Computed values

cubic Eu4CoIn (space group F-43m, No. 216) by PBE+U -> mean atomic volume 32.2 Å^3/atom
luzonite Al0.25Ga0.75As (space group P-43m, No. 215) by RPBE -> mean atomic volume 24.4 Å^3/atom